DFT results

Calculations on Hf4VMoN4 (space group Cm) with r2SCAN meta-GGA yield a mean distance from the Mo site to its 3 nearest neighbours of 2.125 Å.